r²SCAN run on CdCoOS (space group P4/nmm) finished: magnetic moment = 0.6 μB per atom
PBEsol+DMFT run on In₃PdRu₂Sc₃ (space group P-62m, No. 189) finished: largest lasting moment of a d shell in the paramagnet = 0.109 μB, largest instantaneous moment of a d shell = 1.472 μB, mass enhancement of the quasiparticles = 1.059
GGA-PBEsol run on MoPd2 (space group R-3m), (11-20) surface, 11.0 Å film finished: work function = 4.6 eV
HSE run on BiKSe₂ (space group R3m, No. 160), point defect V_Se⁰ (site 1 of 2), relative to the pure elements, supercell of 28 atoms (remark: doubtful: it includes the strain energy of another functional's geometry) finished: formation energy = 2.3 eV
GGA-PBEsol run on CdK₂O₄Pb (space group P2/m, No. 10), point defect V_K⁰ (site 2 of 2), 32 atoms per supercell finished: net spin moment of the cell = 0.999 μB, largest spin moment on one atom = 0.110 μB
r2SCAN+D3(BJ)-ATM+SOC run on Ga₅InSb₆ (space group P3m1, No. 156), point defect V_Ga⁰ (site 3 of 5), relative to the pure elements, supercell of 48 atoms (remark: doubtful: it includes the strain energy of another functional's geometry) finished: formation energy = 2.3 eV
r²SCAN run on C₅MoSi₂Ti₂ (space group R3m, No. 160), point defect Ti_Si⁰ (site 2 of 2), relative to the pure elements, supercell of 40 atoms finished: formation energy = -0.1 eV
r²SCAN run on BaCuGeSr (space group R3m, No. 160), (11-20) surface, 4.3 Å thick layer finished: work function = 2.5 eV
PBEsol+DMFT run on CuPN2 (space group I-42d), Mo substituting for P, 25% Mo finished: largest lasting moment of a d shell in the paramagnet = 0.764 μB, largest instantaneous moment of a d shell = 1.796 μB
GGA-PBEsol run on Ti2Nb3Ru5, (100) film, about 13 Å thick ({211} on the underlying cubic axes), with Co for the outermost Ru finished: work function = 4.0 eV
r²SCAN run on NiPt (space group I41/amd), (001) surface, 3.8 Å film finished: magnetic moment = 0.7 μB per atom
GGA-PBEsol run on Hf₂Ir (space group I4/mcm, No. 140), point defect Ag_Ir, 25% Ag doping finished: density of states within about 0.4 eV of the Fermi level = 1.117 states/eV per atom
DFT-LDA run on Ba2In2O5 (space group Ima2), P substituting for O (site 2 of 3), 1 in 20 finished: net spin moment of the cell = 1 μB, largest spin moment on one atom = 0.600 μB
r²SCAN run on W2Mo2GeSi7 (space group P4mm), neutral W-on-Mo antisite (next to 1 Ge and 9 Si), 48-atom cell, from the pure elements finished: formation energy = 0.5 eV
DFT-LDA run on AgS₂Y (space group P2/m, No. 10) finished: hole mass (harmonic mean over directions) = 0.374 m_e
HSEsol run on Al₃Cu₃Ni (space group R3m, No. 160), (11-20) surface, 4.0 Å thick layer finished: density of states within about 0.2 eV of the Fermi level = 0.462 states/eV per atom